Computed values

melt-quenched amorphous InGaZnO4 (quench rate 3 K/ps), H atom (neighbours Zn at 1.61 Å (which has 3 O), Zn at 1.92 Å (4 O); nearest O at 2.48 and 2.51 Å) at interstitial H (charge -1; as H on metal; nearest metals Zn at 1.6 Å, Zn at 1.9 Å, In at 2.5 Å, Zn at 2.7 Å and In at 2.8 Å) by LAK on r2SCAN geometries (remark: such values missed their lab check, which had only other elements; a learned potential made the glass; usually not the lowest form at this charge; includes a lasting rearrangement of the glass) => quadrupole coupling C_Q of ²H 0.056 MHz, field-gradient asymmetry η 0.16
a-In–Ga–Zn–O with cation ratio In:Ga:Zn = 3:2:1, H atom (of a hydroxyl; nearest O at 0.975 and 1.85 Å; its O has Zn at 2.10 Å (which has 5 O), In at 2.30 Å (5 O), In at 2.47 Å (6 O), In at 2.58 Å (6 O)) at interstitial H (charge -1; as a hydroxyl; nearest metals Zn at 2.3 Å, Ga at 2.5 Å, In at 2.7 Å, In at 2.7 Å and In at 2.7 Å) by HSE06 on r2SCAN geometries (remark: such values missed their lab check, which had only other elements; a learned potential made the glass; it may ionize in a larger cell; metals trap two of the electrons, and in HSE06 such forms are almost never as stable as charge +1; includes a lasting rearrangement of the glass) => quadrupole coupling C_Q of ²H 0.260 MHz, field-gradient asymmetry η 0.05
a-In–Ga–Zn–O with cation ratio In:Ga:Zn = 1:1:2, H atom (neighbours In at 1.76 Å (which has 5 O), Zn at 1.90 Å (3 O); nearest O at 2.60 and 2.82 Å; H at 2.15 Å) at an O vacancy holding two H (charge 0; as two H on metals; the missing O was bonded to 2 In and 2 Zn; nearest metals Zn at 1.8 Å, In at 2.2 Å, In at 2.4 Å, Zn at 3.0 Å and Ga at 3.4 Å) by HSE06 on r2SCAN geometries (remark: such values missed their lab check, which had only other elements; a learned potential made the glass) => quadrupole coupling C_Q of ²H 0.071 MHz, field-gradient asymmetry η 0.09
a-In–Ga–Zn–O with cation ratio In:Ga:Zn = 4:1:1, H atom (neighbours In at 1.86 Å (which has 4 O), In at 2.21 Å (5 O), In at 2.26 Å (4 O); nearest O at 2.46 and 2.70 Å) at an O vacancy holding two H (charge +2; as one H on metal and a hydroxyl; the missing O was bonded to 4 In; nearest metals In at 2.1 Å, In at 2.2 Å, In at 2.3 Å, In at 2.7 Å and In at 3.6 Å) by r2SCAN meta-GGA (remark: such values missed their lab check, which had only other elements; a learned potential made the glass; includes a lasting rearrangement of the glass) => quadrupole coupling C_Q of ²H 0.035 MHz, field-gradient asymmetry η 0.51
a-In–Ga–Zn–O with cation ratio In:Ga:Zn = 2:2:1, H atom (of a hydroxyl; nearest O at 1.010 and 1.49 Å; its O has Ga at 1.82 Å (which has 4 O), In at 2.13 Å (6 O)) at interstitial H (charge +1; as a hydroxyl; nearest metals Ga at 2.3 Å, Ga at 2.3 Å, Zn at 2.4 Å, Zn at 2.5 Å and In at 2.6 Å) by LAK on r2SCAN geometries (remark: such values missed their lab check, which had only other elements; a learned potential made the glass; includes a lasting rearrangement of the glass) => quadrupole coupling C_Q of ²H 0.153 MHz, field-gradient asymmetry η 0.17
amorphous In-Ga-Zn oxide (In:Ga:Zn = 2:1:2), H atom (neighbours Zn at 1.71 Å (which has 3 O), Zn at 1.73 Å (3 O); nearest O at 2.71 and 2.90 Å) at an O vacancy holding two H (charge +2; as one H on metal and a hydroxyl; the missing O was bonded to 1 In, 1 Ga and 2 Zn; nearest metals Zn at 1.8 Å, Zn at 2.0 Å, Ga at 2.2 Å, In at 2.9 Å and Zn at 3.3 Å) by LAK on r2SCAN geometries (remark: such values missed their lab check, which had only other elements; a learned potential made the glass) => quadrupole coupling C_Q of ²H -0.040 MHz, field-gradient asymmetry η 0.88
a-In–Ga–Zn–O with cation ratio In:Ga:Zn = 10:1:1, H atom (neighbours In at 1.84 Å (which has 4 O), In at 2.05 Å (6 O); nearest O at 2.36 and 2.69 Å) at an O vacancy holding one H (charge +1; as H on metal; the missing O was bonded to 4 In; nearest metals In at 2.1 Å, In at 2.2 Å, In at 2.3 Å, In at 2.6 Å and In at 3.5 Å) by r2SCAN meta-GGA (remark: such values missed their lab check, which had only other elements; a learned potential made the glass) => quadrupole coupling C_Q of ²H 0.059 MHz, field-gradient asymmetry η 0.16
a-In–Ga–Zn–O with cation ratio In:Ga:Zn = 4:2:3, H atom (neighbours Zn at 1.63 Å (which has 3 O), In at 1.92 Å (5 O), In at 2.40 Å (5 O); nearest O at 2.30 and 2.65 Å) at interstitial H (charge -1; as H on metal; nearest metals Zn at 1.6 Å, In at 1.9 Å, In at 2.4 Å, In at 3.1 Å and In at 3.2 Å) by HSE06 on r2SCAN geometries (remark: such values missed their lab check, which had only other elements; a learned potential made the glass; usually not the lowest form at this charge; includes a lasting rearrangement of the glass) => quadrupole coupling C_Q of ²H 0.077 MHz, field-gradient asymmetry η 0.30
a-In–Ga–Zn–O with cation ratio In:Ga:Zn = 2:1:3, H atom (neighbours Zn at 1.77 Å (which has 4 O), In at 1.95 Å (5 O), In at 2.29 Å (5 O); nearest O at 2.77 and 2.81 Å) at an O vacancy holding one H (charge +1; as H on metal; the missing O was bonded to 2 In and 1 Zn; nearest metals Zn at 1.8 Å, In at 2.0 Å, In at 2.3 Å, In at 3.3 Å and Zn at 3.5 Å) by HSE06 on r2SCAN geometries (remark: such values missed their lab check, which had only other elements; a learned potential made the glass) => quadrupole coupling C_Q of ²H -0.037 MHz, field-gradient asymmetry η 0.74
amorphous Ga-Zn oxide (Ga:Zn = 1:5), H atom (of a hydroxyl; nearest O at 0.967 and 2.48 Å; its O has Zn at 1.94 Å (which has 4 O), Zn at 2.08 Å (4 O), Zn at 2.12 Å (4 O)) at interstitial H (charge +1; as a hydroxyl; nearest metals Zn at 2.4 Å, Zn at 2.6 Å, Zn at 2.6 Å, Zn at 2.6 Å and Zn at 2.7 Å) by r2SCAN meta-GGA (remark: such values missed their lab check, which had only other elements; a learned potential made the glass) => quadrupole coupling C_Q of ²H 0.298 MHz, field-gradient asymmetry η 0.04
Ga2O3 (amorphous), H atom (neighbours Ga at 1.56 Å (which has 3 O); nearest O at 2.75 and 2.79 Å) at an O vacancy holding one H (charge +1; as H on metal; the missing O was bonded to 3 Ga; nearest metals Ga at 1.9 Å, Ga at 2.2 Å, Ga at 2.3 Å, Ga at 3.3 Å and Ga at 3.7 Å) by r2SCAN meta-GGA (remark: such values missed their lab check, which had only other elements; a learned potential made the glass) => quadrupole coupling C_Q of ²H 0.081 MHz, field-gradient asymmetry η 0.07
a-In–Ga–Zn–O with cation ratio In:Ga:Zn = 1:3:6, H atom (neighbours Ga at 1.56 Å (which has 3 O); nearest O at 2.79 and 2.86 Å) at an O vacancy holding one H (charge +1; as H on metal; the missing O was bonded to 1 In, 1 Ga and 1 Zn; nearest metals Ga at 2.0 Å, Zn at 2.3 Å, In at 2.7 Å, Zn at 3.3 Å and Zn at 3.5 Å) by HSE06 on r2SCAN geometries (remark: such values missed their lab check, which had only other elements; a learned potential made the glass; includes a lasting rearrangement of the glass) => quadrupole coupling C_Q of ²H 0.076 MHz, field-gradient asymmetry η 0.02
amorphous In-Zn oxide (In:Zn = 1:1), H atom (neighbours Zn at 1.63 Å (which has 3 O), Zn at 1.82 Å (4 O); nearest O at 2.62 and 2.63 Å) at interstitial H (charge -1; as H on metal; nearest metals Zn at 1.6 Å, Zn at 1.8 Å, In at 2.6 Å, In at 2.8 Å and Zn at 3.2 Å) by HSE06 on r2SCAN geometries (remark: such values missed their lab check, which had only other elements; a learned potential made the glass; usually not the lowest form at this charge; includes a lasting rearrangement of the glass) => quadrupole coupling C_Q of ²H 0.049 MHz, field-gradient asymmetry η 0.64
amorphous In-Ga-Zn oxide (In:Ga:Zn = 1:3:2), H atom (neighbours Zn at 1.69 Å (which has 3 O), Zn at 2.06 Å (4 O); nearest O at 2.79 and 2.85 Å) at interstitial H (charge -1; as H on metal; nearest metals Zn at 1.7 Å, Zn at 2.1 Å, Ga at 2.5 Å, In at 3.2 Å and Zn at 3.4 Å) by LAK on r2SCAN geometries (remark: such values missed their lab check, which had only other elements; a learned potential made the glass; usually not the lowest form at this charge) => quadrupole coupling C_Q of ²H 0.050 MHz, field-gradient asymmetry η 0.16
amorphous In-Ga mixed oxide with a molar In-to-Ga ratio of 1:2, H atom (neighbours Ga at 1.59 Å (which has 3 O); nearest O at 2.56 and 2.68 Å) at an O vacancy holding one H (charge +1; as H on metal; the missing O was bonded to 1 In and 2 Ga; nearest metals Ga at 1.9 Å, Ga at 2.0 Å, In at 2.3 Å, In at 3.3 Å and Ga at 3.5 Å) by HSE06 on r2SCAN geometries (remark: such values missed their lab check, which had only other elements; a learned potential made the glass) => quadrupole coupling C_Q of ²H 0.067 MHz, field-gradient asymmetry η 0.11
amorphous In-Ga-Zn oxide (In:Ga:Zn = 3:1:1), H atom (neighbours Zn at 1.78 Å (which has 3 O), In at 1.91 Å (4 O); nearest O at 2.67 and 2.74 Å) at an O vacancy holding one H (charge +1; as H on metal; the missing O was bonded to 1 In and 3 Zn; nearest metals In at 2.0 Å, Zn at 2.1 Å, Zn at 2.2 Å, Zn at 2.7 Å and Zn at 3.2 Å) by LAK on r2SCAN geometries (remark: such values missed their lab check, which had only other elements; a learned potential made the glass) => quadrupole coupling C_Q of ²H 0.062 MHz, field-gradient asymmetry η 0.12